YCu6Ge2 in P4/mmm, partner: sapphire(0001), face: (0 0 1); r²SCAN+rVV10; work of adhesion to sapphire(0001) by r2SCAN+rVV10 1.97 J/m²; wetting ratio with sapphire(0001) by r2SCAN+rVV10 0.62
Ti3N2 in R-3c; r²SCAN+rVV10; work of adhesion to sapphire(0001) by r2SCAN+rVV10 1.98 J/m²; energy of the interface with sapphire(0001) by r2SCAN+rVV10 3.14 J/m²; wetting ratio with sapphire(0001) by r2SCAN+rVV10 0.33
Pt6Cu5Ge in Cmmm; r²SCAN+rVV10; work of adhesion to sapphire(0001) by r2SCAN+rVV10 1.56 J/m²
CoGaGe2 in Cmcm; r²SCAN+rVV10; work of adhesion to sapphire(0001) by r2SCAN+rVV10 0.84 J/m²; energy of the interface with sapphire(0001) by r2SCAN+rVV10 2.14 J/m²; wetting ratio with sapphire(0001) by r2SCAN+rVV10 0.49
Ti3N in R-3c; r²SCAN+rVV10; work of adhesion to sapphire(0001) by r2SCAN+rVV10 2.20 J/m²
WC-type tungsten mononitride; r²SCAN+rVV10; work of adhesion to sapphire(0001) by r2SCAN+rVV10 0.82 J/m²
Ca2Cu3Ga6 in P-62m; r²SCAN+rVV10; work of adhesion to sapphire(0001) by r2SCAN+rVV10 1.73 J/m²; energy of the interface with sapphire(0001) by r2SCAN+rVV10 1.64 J/m²; wetting ratio with sapphire(0001) by r2SCAN+rVV10 0.69
Ni4Cu3Si in I4/mmm; r²SCAN+rVV10; work of adhesion to sapphire(0001) by r2SCAN+rVV10 1.79 J/m²